Calculated properties

BaNi2Ge(11-20) surface (R-3m), 8.2-Å-thick slab by r2SCAN+rVV10 -> specific surface energy 1.19 J/m²
Ba8Bi5Te (I-4), neutral tellurium antisite on the bismuth site (site 2 of 2), 28-atom supercell by HSE06 hybrid DFT (remark: doubtful: the average over energy may be far from the value at the Fermi level itself, and can even change the other way) -> DOS within ~0.4 eV of E_F 0.488 states/eV per atom
V2Ru3Ge2(11-20) surface (R3m), 4.1-Å-thick slab by HISS (remark: doubtful: it includes the strain energy of another functional's geometry) -> specific surface energy 2.44 J/m²
Nb5B2P (Fmmm), Bi substituting for P, 1 in 4 by HSE06 hybrid DFT -> DOS within ~0.4 eV of E_F 0.219 states/eV per atom
Sn3GeSi12 (Cm), gallium replacing tin (next to 3 Si and 1 Sn), site fraction 1/9 by r2SCAN meta-GGA -> lattice parameter a 13.26 Å, cell parameter along the b axis 3.936 Å, unit-cell edge length c 13.94 Å, mean dopant-site bond length (CN = 4) 2.411 Å, per-atom volume change ΔV/V_0 -1.093 %
V4CP2N (P-3m1), neutral nitrogen vacancy, 32-atom supercell by DFT-LDA -> DOS within ~0.4 eV of E_F 0.555 states/eV per atom
Co2CuAl2(110) surface (I4/mmm), 4.0-Å-thick slab by r2SCAN meta-GGA -> net magnetization 0.70 μB per atom
chromium nitride (CrN) (I4/m), cobalt replacing chromium, site fraction 1/12 by SevenNet-l3i5 (machine-learned potential) (remark: doubtful: it relaxed to a cell whose proportions differ from the given one's by over 8%) -> ΔE_sub 1.05 eV